First-principles data

compound, space group, system, functional, remark, result
NbMo4, "Fmmm, orthorhombic", "(010) surface, 9.0 Å thick film", DFT-LDA, -, work function Φ 4.41 eV
HfMoAs, "P31m, trigonal", "neutral H_i, 27-atom supercell", WC, -, N(E) within ~0.4 eV of E_F 0.360 states/eV per atom
Na2SrO2, "P-3m1, trigonal", "neutral Va_Sr, 45-atom supercell", optB88-vdW, -, cell spin magnetic moment 1.999 μB; largest single-site spin moment (m_max) 0.177 μB
MgHfZn, "P4/nmm, tetragonal", "(100) surface, 6.4 Å thick film", BEEF-vdW, -, work function Φ 3.77 eV
ZrNbMo, "Imma, orthorhombic", -, r2SCAN+D3(BJ), -, N(E) within ~0.4 eV of E_F 1.020 states/eV per atom
NaAlF4, "Cmcm, orthorhombic", "(110) surface, 10.6 Å thick film", vdW-DF2, doubtful: it includes the strain energy of another functional's geometry, surface formation energy 0.63 J/m2
FePd3Cu, Cmcm, -, GGA-PBEsol, -, ΔE_f -0.10 eV/atom
ordered Sn0.25Si1.25Ge0.5C, "Pm, monoclinic", "neutral Va_Si (site 3 of 5), 24-atom supercell", DFT-LDA, -, N(E) within ~0.4 eV of E_F 0.132 states/eV per atom
LaY4Al2, "R-3m, rhombohedral", "(10-11) surface, 13.5 Å thick film", HSE06 hybrid DFT, -, work function Φ 3.05 eV
orthorhombic perovskite LaVO3, -, "P_O (5-fold site), on 1 of 24 sublattice sites", GGA-PBEsol, "not the ground state; doubtful: the moment doesn't fit the electron count, so bands are partly filled on this k-mesh", N(E) within ~0.4 eV of E_F 0.508 states/eV per atom; near-E_F spin polarization 77.10 %; cell spin magnetic moment 14.82 μB; largest single-site spin moment (m_max) 1.484 μB
Mg2GeSe4, "I-42m, tetragonal", "(101) surface, 10.5 Å thick film", PET-OMat-S (machine-learned potential), -, surface formation energy 0.26 J/m2
La3Pd, "Pnma, orthorhombic", -, SevenNet-l3i5 (machine-learned potential), -, G_Hill 6.39 GPa; VRH-averaged elastic modulus E 18.02 GPa; ν (Hill average) 0.410; longitudinal sound velocity v_l (polycrystalline) 2.486 km/s; S-wave velocity of the polycrystalline material 0.972 km/s; Debye temperature derived from elastic moduli 103.2 K